First-principles data

With rev-vdW-DF2//r²SCAN+rVV10, we obtain for Cl₂ on amorphous InGaZnO₄ with 6.9 OH/nm² (non-dissociative adsorption, θ = 0.86 nm⁻²) (remark: not checked against measurements; one small patch, and a learned potential made the glass; the surface is metastable, as it has a lower form) an adsorption energy (negative if bound) of -0.59 eV.

With DFT (r2SCAN), we obtain for Zr₃O (R32, rhombohedral) (r2SCAN-relaxed structure) a Sharvin conductance per unit area through the (0001) plane of 0.232 ×10¹⁵ S/m², a Sharvin conductance per unit area through the (101̄0) plane of 0.140 ×10¹⁵ S/m², a Sharvin conductance per unit area through the (112̄0) plane of 0.140 ×10¹⁵ S/m² and a Sharvin conductance per unit area through the (101̄1) plane of 0.144 ×10¹⁵ S/m².

Calculations on CH₃C(C)CH₃(a) → CH₃C(C)CH₂(a) + H(a) on the Mo(110) facet with harmonic transition-state theory on r²SCAN+rVV10//rev-vdW-DF2 (remark: the same calculation in rev-vdW-DF2 missed its lab check on barriers) yield a log10 k_fwd (s⁻¹) at 200 °C of 9.7, a log10 k_fwd (s⁻¹) at 300 °C of 10.2, a log10 k_fwd (s⁻¹) at 400 °C of 10.5 and a log10 of the reverse rate constant in s⁻¹ at 300 °C, per site at unit coverages of 3.2.

Calculations on the reactant complex of the gas-phase ligand exchange Al(CH3CH(CH3)O)(CH3)2 + Zn(C2H5)2 → Al(CH3CH(CH3)O)(C2H5)(CH3) + Zn(C2H5)(CH3) (spin multiplicity 1) with ωB97X-D3(BJ) yield a S_rel (298 K, 1 bar, separated reactants as zero) of -209.2 J/(mol K), an O–Zn bond length (additional bond between the reactants) of 1.95 Å, an O-Zn MBO (additional reactant–reactant bond) of 0.44 and a net charge of the first reactant fragment from Hirshfeld population analysis of -0.16 e.